Computed values

With r²SCAN + T-matrix and Boltzmann transport, we obtain for C on O's site in monoclinic HfO2 (space group P21/c) (threefold O site, charge -2, no free-carrier scattering, 1e20 defects/cm³, averaged over directions) (remark: this method missed its lab check on dopants that give free carriers; the defect's scattering is probably a little low; the host's anharmonic force constants fit less well than usual) a lattice thermal conductivity at 300 K with defect scattering from force-constant changes only of 11.0 W m-1 K-1.